r2SCAN+rVV10 run on C18H13BrS in P-1 finished: effective mass of electrons = 12.00 m0
DFT-r2SCAN run on KNa2Cl3 in P-3m1 finished: effective mass of electrons = 0.43 m0
DFT-r2SCAN run on O4RhScZn in Imma finished: effective mass of electrons = 0.62 m0
r2SCAN+U run on Cu2MgMn3O8 in P4332 finished: effective mass of electrons = 2.10 m0
r2SCAN+U run on FeNaO4Rb2 in C2 finished: effective mass of electrons = 20.00 m0
DFT-r2SCAN run on Rb2Ni3S4 in Fmmm finished: effective mass of electrons = 1.30 m0
r2SCAN+rVV10 run on CsRb2KCl4 in P2/m finished: effective mass of electrons = 0.44 m0
r2SCAN+rVV10 run on S8Sb5Tl in Pc finished: effective mass of electrons = 1.60 m0
r2SCAN+rVV10 run on Fr2I6TlY in Fm-3m finished: effective mass of electrons = 1.00 m0
r2SCAN+rVV10 run on C16H17NO3S2 in P-1 finished: effective mass of electrons = 2.80 m0
r2SCAN+rVV10 run on Ca3Cl8Li2 in Cmce finished: effective mass of electrons = 1.30 m0
DFT-r2SCAN run on Na3As-type Li3P finished: effective mass of electrons = 0.32 m0
DFT-r2SCAN run on CaCl6HgLi2 in R3 finished: effective mass of electrons = 1.10 m0
DFT-r2SCAN run on Na2TaPN4 in I-4 finished: effective mass of electrons = 1.10 m0
DFT-r2SCAN run on F8Mg2Pd in C2/m finished: effective mass of electrons = 5.90 m0
r2SCAN+U run on MnO10Si4Sr in P4/ncc finished: effective mass of electrons = 0.69 m0